formula	symmetry	system	functional	remark	result
HgSnS	No. 156	-	PBEsol	-	bulk modulus B 26 GPa
MgLa3O	Pm-3m	-	r²SCAN	-	volume 26.8 Å^3/atom
MoPd5	No. 189	-	HSE06	-	density of states within about 0.2 eV of the Fermi energy 0.573 states/eV per atom
BaAg2Sn	No. 166	-	SevenNet-0 (machine-learned potential)	without LO-TO splitting	top zone-centre optical mode 101 cm-1
Ca2MgPd2	No. 71	ε_biax = +0.8% in the (001) plane	PBEsol	-	calculated band-gap energy 0.00 eV
Sc2ZrGaN	No. 123	-	r²SCAN	-	density of states within about 0.2 eV of the Fermi energy 0.465 states/eV per atom; orientationally averaged unscreened plasma frequency 3.776 eV; in-plane Drude plasma frequency 3.576 eV; free-carrier plasma energy in the c direction 4.146 eV; direction-averaged ρλ 15.76 10⁻¹⁶ Ω m²; in-plane ρλ product 16.91 10⁻¹⁶ Ω m²
Mg3NbN3	No. 63	-	LDA+SOC	-	formation energy per atom -0.98 eV/atom
Nb2TiMo	No. 12	-	r2SCAN+SOC	-	density of states within about 0.2 eV of the Fermi energy 1.218 states/eV per atom; average vF 4.500 10⁵ m/s
PdSe5	No. 10	-	LDA	-	formation energy per atom -0.17 eV/atom
ordered SnS1.75Te0.25	No. 6	-	HSE06+D3(BJ)	-	volume 22.9 Å^3/atom
K2Li2TiSe4	C222	-	RS-DDH+SOC	-	calculated direct band gap 3.402 eV
BaAg2Cl8	No. 97	-	r²SCAN	doubtful	mean high-frequency relative permittivity 4.228; long-wavelength refractive index n∞ averaged over polarisation directions 2.056